## Cr2Rh3Zn (P4/mmm), (110) surface, 6.3 Å film
r²SCAN results
remark: doubtful
γ_surf: 1.93 J m⁻²

## GaTaO4 (Pna21), (100) surface, 8.4 Å film
r²SCAN results
electron affinity: 4.37 eV

## NbSe2Cl2 (P-1), W substituting for Nb, 1 in 6
HSE06+D3(BJ) results
calculated widest gap in the density of states around EF: 0.753 eV
calculated energy of the lowest unoccupied state relative to the highest occupied state: 0.715 eV
net spin magnetic moment per cell: 1 μB
largest local spin magnetic moment μ_spin: 0.238 μB

## trigonal HfN2Zn (No. 156), germanium dopant on a nitrogen site (6-fold site), 1 of 18 replaced
DFT-LDA results
net spin magnetic moment per cell: 1 μB
largest local spin magnetic moment μ_spin: 0.359 μB